Computed values

Calculations on SrMgNiH4 (P213) with r²SCAN yield a shear elastic modulus of 32.8 GPa, a Young's modulus E of 81.3 GPa, a Poisson's ratio (μ) of 0.24, a density ρ of 3.57 g/cm³, a bulk modulus of 52.1 GPa and a universal anisotropy of 0.05.
With r²SCAN, we obtain for BaAg$_{2}$ (P6/mmm) a shear elastic modulus of 16.3 GPa, a Young's modulus E of 42.5 GPa, a Poisson's ratio (μ) of 0.31, a density ρ of 6.57 g/cm³, a bulk modulus of 34.4 GPa and a universal anisotropy of 0.32.
With r²SCAN, we obtain for Hf$_{5}$MoN$_{6}$ (C2/m) a shear elastic modulus of 148 GPa, a Young's modulus E of 379 GPa, a Poisson's ratio (μ) of 0.28, a density ρ of 13 g/cm³, a bulk modulus of 284 GPa and a universal anisotropy of 0.87.
With r²SCAN, we obtain for HfTiZn (I4mm) a shear elastic modulus of 63.2 GPa, a Young's modulus E of 161 GPa, a Poisson's ratio (μ) of 0.27, a density ρ of 9.07 g/cm³, a bulk modulus of 119 GPa and a universal anisotropy of 1.8.